First-principles data

Ag3Au3Nb2Te8 in R3m, temperature: 300, bands: hse06, carriers: holes, doping: 19 by r2SCAN's bands fitted to HSE06's (with spin-orbit coupling) => bandgap of the input band structure (HSE06 with SOC) 1.50 eV
Zn2SnSiAs4 in I-4 by r2SCAN's bands fitted to HSE06's (with spin-orbit coupling) => bandgap of the input band structure (HSE06 with SOC) 1.29 eV